{"compound": "Ba₂GeSi(010) slab", "space_group": "#38", "system": "10.0 Å thick film", "method": "DFT-PBEsol", "average nearest-neighbour interatomic distance [Å]": 2.900, "z_max − z_min of the slab's atomic positions [Å]": 7.762, "smallest interatomic separation [Å]": 2.487}
{"compound": "ZnHgTe₂(112̄0) slab", "space_group": "#160", "system": "8.9 Å thick film", "method": "DFT-HSE06", "electron affinity χ [eV]": 3.70}
{"compound": "Cd2SbPS6", "space_group": "Cm", "system": "sheet, 1 layer", "method": "PBE+D3", "energy of cleavage [J/m^2]": 0.30}
{"compound": "NbTaO₅(010) slab", "space_group": "#11", "system": "9.6 Å thick film", "method": "DFT-PBEsol", "average nearest-neighbour interatomic distance [Å]": 1.884, "z_max − z_min of the slab's atomic positions [Å]": 8.599, "smallest interatomic separation [Å]": 1.788}
{"compound": "hcp Ag(0001) slab", "space_group": "#194", "system": "19.1 Å thick film", "method": "DFT-PBE", "average nearest-neighbour interatomic distance [Å]": 2.921, "z_max − z_min of the slab's atomic positions [Å]": 16.67, "smallest interatomic separation [Å]": 2.919}
{"compound": "Sb₄Se₃Te₃", "space_group": "#2", "method": "r²SCAN+D3(BJ)", "calculated gap between the highest occupied and lowest unoccupied levels [eV]": 0.000}
{"compound": "Nb₂Ta₃Si₅", "space_group": "#71", "method": "PET-MAD-S 1.6 (machine-learned potential)", "highest zone-center phonon frequency of the computed cell [cm⁻¹]": 391.4}
{"compound": "Ru₅NbTi₄", "space_group": "#83", "system": "Mo replacing Ti (MoTi), 1/12 substitution", "method": "MACE-MPA-0 (machine-learned potential)", "substitutional energy [eV]": 2.24}
{"compound": "Cu₂Sr₂SiGe", "space_group": "#25", "system": "neutral Ge vacancy defect (VGe), 24 atoms per supercell", "method": "revPBE+D3(BJ)", "average DOS within approximately ±0.4 eV of the Fermi level [states/eV per atom]": 0.460}
{"compound": "Hg2Zn3S5", "space_group": "R3m", "method": "DFT-PBEsol", "lowest zone-center optical phonon frequency (negative if imaginary) [cm⁻¹]": 20.88}
{"compound": "PdNiGe", "space_group": "P4/nmm", "system": "(001) surface, 18.9 Å film", "method": "DFT-PBEsol", "average DOS within approximately ±0.2 eV of the Fermi level [states/eV per atom]": 0.183}
{"compound": "Sn₂S₂SeTe", "space_group": "#156", "system": "Br replacing S (BrS) (site 3 of 4), 1/12 substitution", "method": "optB86b-vdW", "average DOS within approximately ±0.4 eV of the Fermi level [states/eV per atom]": 0.275}
{"compound": "GaInSe₂", "space_group": "#160", "system": "two-dimensional structure, 1-layer slab", "method": "DFT (LDA)", "ΔEf [eV/atom]": -0.46}
{"compound": "AlGaP₂(112̄0) slab", "space_group": "#156", "system": "7.6 Å thick film", "method": "DFT (LDA)", "electron affinity χ [eV]": 4.16}
{"compound": "Te₁₁Se(001) slab", "space_group": "#5", "system": "5.9 Å thick film", "method": "revPBE", "ionisation energy [eV]": 4.33}
{"compound": "Nb₄As₃P", "space_group": "#5", "system": "Mo replacing Nb (MoNb) (site 1 of 3), 1/16 substitution", "method": "DFT-r2SCAN", "lattice parameter a [Å]": 4.841, "unit-cell edge length b [Å]": 11.64, "lattice constant c [Å]": 4.841, "avg. dopant–NN distance (6 neighbors) [Å]": 2.580, "atomic volume change ΔΩ/Ω0 [%]": -0.577}
{"compound": "InAg₃", "space_group": "#65", "system": "neutral Ag on the In site (AgIn), +0.5% biaxial strain in the (110) plane, 32-atom supercell", "method": "DFT-PBEsol", "mean radial shift ⟨Δr⟩ of the defect's first neighbours (negative if inward) [Å]": -0.021, "greatest distance moved by any host atom [Å]": 0.034}
{"compound": "AlGaN₂(010) slab", "space_group": "#8", "system": "7.9 Å thick film", "method": "PET-OMAD-S (machine-learned potential)", "surface energy σ [J/m^2]": 2.09}
{"compound": "δ-HfN(001) slab", "system": "9.0 Å thick film", "method": "DFT-PBEsol", "work function Φ [eV]": 2.23, "measured": "HfN (Fm-3m): work function = 3.7 eV"}
{"compound": "AuPd", "space_group": "#166", "system": "neutral Pd on the Au site (PdAu), in-plane biaxial strain of -0.5%, (0001) orientation (pseudocubic {111}), 32-atom simulation cell, Pd-rich growth conditions", "method": "DFT-PBEsol", "formation energy [eV]": 0.03}
{"compound": "SiGe(001) slab", "space_group": "#51", "system": "5.5 Å thick hydrogen-passivated film", "method": "MS2", "calculated Eg^dir [eV]": 2.352}
{"compound": "NbW2Mo", "space_group": "Imm2", "system": "(010) surface, 9.1 Å film", "method": "DFT-PBEsol", "remark": "doubtful: it includes the strain energy of another functional's geometry", "surface energy σ [J/m^2]": 3.17}
{"compound": "GeS", "system": "neutral S on the Ge site (SGe) in a sheet, 32 atoms per supercell", "method": "HSE03", "remark": "doubtful", "electron affinity χ [eV]": 3.28}
{"compound": "Al₄PAs₃", "space_group": "#121", "method": "MACE-MPA-0 (machine-learned potential)", "ΔEf [eV/atom]": -0.52}
{"compound": "NiPd(112̄0) slab", "space_group": "#187", "system": "5.4 Å thick film", "method": "MEAM (force field)", "surface energy σ [J/m^2]": 1.59}
{"compound": "GaInSc₂Zr₂", "space_group": "#187", "method": "DFT-PBE", "volume [Å3/atom]": 21.6}
{"compound": "Hf₂CN", "space_group": "#166", "system": "W replacing Hf (WHf), 1/14 substitution", "method": "AM05", "average DOS within approximately ±0.4 eV of the Fermi level [states/eV per atom]": 0.212}
{"compound": "ZrHfO₄(100) slab", "space_group": "#65", "system": "3.4 Å thick film", "method": "DFT-r2SCAN", "work function Φ [eV]": 5.95}
{"compound": "Ge2SiN4", "space_group": "P21/m", "system": "C substituting for N (site 3 of 4), 1 in 16", "method": "DFT-PBE", "substitutional energy [eV]": 2.83}
{"compound": "TiZr₂HfO₈", "space_group": "#82", "method": "MACE-MPA-0+D3(BJ) (machine-learned potential)", "volume [Å3/atom]": 11.2}
{"compound": "AlNb₂C MAX phase(101̄0) slab", "system": "5.4 Å thick film", "method": "SevenNet-0 (machine-learned potential)", "surface energy σ [J/m^2]": 2.45}
{"compound": "Pd₂Pt₃(001) slab", "space_group": "#12", "system": "8.7 Å thick film", "method": "WC", "work function Φ [eV]": 4.97}